DFT results

| Formula | Symmetry | Method | Result |
|---|---|---|---|
| Ru2B3 | #194 | r2SCAN meta-GGA | rms displacement along one axis at 298 K (Ru) 0.044 Å; rms displacement along one axis at 298 K (B) 0.062 Å |
| NaTlS2 | #166 | r2SCAN meta-GGA | rms displacement along one axis at 298 K (Na) 0.140 Å; rms displacement along one axis at 298 K (Tl) 0.111 Å; rms displacement along one axis at 298 K (S) 0.112 Å |
| Cs2HgPdCl6 | I4/mmm | r2SCAN+rVV10 | rms displacement along one axis at 298 K (Cs) 0.171 Å; rms displacement along one axis at 298 K (Hg) 0.130 Å; rms displacement along one axis at 298 K (Pd) 0.115 Å; rms displacement along one axis at 298 K (Cl) 0.173 Å |
| MgAl2SiN4 | I-42m | r2SCAN meta-GGA | rms displacement along one axis at 298 K (Mg) 0.065 Å; rms displacement along one axis at 298 K (Al) 0.056 Å; rms displacement along one axis at 298 K (Si) 0.051 Å; rms displacement along one axis at 298 K (N) 0.060 Å |
| SrRu2O8 | #148 | r2SCAN meta-GGA | rms displacement along one axis at 298 K (Sr) 0.130 Å; rms displacement along one axis at 298 K (Ru) 0.129 Å; rms displacement along one axis at 298 K (O) 0.168 Å |
| Sc2Se3 | #148 | r2SCAN meta-GGA | rms displacement along one axis at 298 K (Sc) 0.094 Å; rms displacement along one axis at 298 K (Se) 0.091 Å |
| MgHg2CdS4 | I-42m | r2SCAN+rVV10 | rms displacement along one axis at 298 K (Mg) 0.127 Å; rms displacement along one axis at 298 K (Hg) 0.177 Å; rms displacement along one axis at 298 K (Cd) 0.143 Å; rms displacement along one axis at 298 K (S) 0.128 Å |
| BaCa2Bi2 | P-3m1 | r2SCAN+rVV10 | rms displacement along one axis at 298 K (Ba) 0.119 Å; rms displacement along one axis at 298 K (Ca) 0.120 Å; rms displacement along one axis at 298 K (Bi) 0.114 Å |
| SiO2 | #122 | r2SCAN meta-GGA | rms displacement along one axis at 298 K (Si) 0.082 Å; rms displacement along one axis at 298 K (O) 0.113 Å |
| Ni2GeSi | #26 | r2SCAN meta-GGA | rms displacement along one axis at 298 K (Ni) 0.071 Å; rms displacement along one axis at 298 K (Ge) 0.069 Å; rms displacement along one axis at 298 K (Si) 0.074 Å |
| Cu2MoSe4 | #121 | r2SCAN+rVV10 | rms displacement along one axis at 298 K (Cu) 0.123 Å; rms displacement along one axis at 298 K (Mo) 0.092 Å; rms displacement along one axis at 298 K (Se) 0.117 Å |
| BaCr2As2 | #139 | r2SCAN meta-GGA | rms displacement along one axis at 298 K (Ba) 0.104 Å; rms displacement along one axis at 298 K (Cr) 0.097 Å; rms displacement along one axis at 298 K (As) 0.097 Å |